Computed values

TiCoAl₅ (P4/mmm) / phonons alone in PBEsol, at 300 K / electron MFP at 300 K 12.7 nm
Pd₂CuBe (Fm3̄m) / phonons alone in PBEsol, at 300 K / electron MFP at 300 K 37.1 nm
ZnTi₃N₂ (P3̄m1) / phonons alone in PBEsol, at 300 K / electron MFP at 300 K 5.2 nm
Ni₃Al₄ (P4/mmm) / phonons alone in PBEsol, at 300 K / electron MFP at 300 K 13.3 nm
Sc₂TcCu (P4/mmm) / phonons alone in r2SCAN, at 300 K / electron MFP at 300 K 7.3 nm
tungsten phosphide (P6̄m2) / phonons alone in PBEsol, at 300 K / electron MFP at 300 K 10.9 nm
Ca₄LaN₃ (R3̄m) / phonons alone in PBEsol, at 300 K / electron MFP at 300 K 22.8 nm
YCoGa₂ (Cmcm) / phonons alone in PBEsol, at 300 K / electron MFP at 300 K 2.7 nm
CaYCdTl (F4̄3m) / phonons alone in PBEsol, at 300 K / electron MFP at 300 K 13.6 nm
TiGe (Pnma) / phonons alone in PBEsol, at 300 K / electron MFP at 300 K 16.5 nm
TcRh₄ (R3̄m) / phonons alone in PBEsol, at 300 K / electron MFP at 300 K 5.9 nm
Y₂Al₂I (P6₃/mmc) / phonons alone in PBEsol, at 300 K / electron MFP at 300 K 9.0 nm
KYGe₄ (P3̄m1) / phonons alone in PBEsol, at 300 K / electron MFP at 300 K 15.9 nm
anti-NiAs-type rhodium monoboride / phonons alone in PBEsol, at 300 K / electron MFP at 300 K 25.1 nm
YAg₂ (I4/mmm) / phonons alone in PBEsol, at 300 K / electron MFP at 300 K 16.1 nm
Ni₂BeSi₂ (P3̄m1) / phonons alone in PBEsol, at 300 K / electron MFP at 300 K 20.1 nm
Ti₃InB (Pm3̄m) / phonons alone in PBEsol, at 300 K / electron MFP at 300 K 3.1 nm
NiCu2Zn (P4/mmm) / phonons alone in PBEsol, at 300 K / electron MFP at 300 K 30.0 nm